Calculated properties

an O vacancy with added N near the interface of amorphous Al2O3 on amorphous InGaZnO4, 1.5 Å into the amorphous InGaZnO4 from interface 1 by HISS (remark: one site in one model; the same calculation in HSE06 missed its lab check) → (+2/+1) charge transition level above the VBM of amorphous InGaZnO₄ 2.50 eV
N-decorated O vacancy near the interface of amorphous SiO₂ on amorphous InGaZnO₄, 0.7 Å into the amorphous InGaZnO4 from interface 2 by HISS (remark: one site in one model; the same calculation in HSE06 missed its lab check) → (+2/+1) charge transition level above the VBM of amorphous InGaZnO₄ 2.16 eV, (+1/-1) charge transition level above the VBM of amorphous InGaZnO₄ 2.46 eV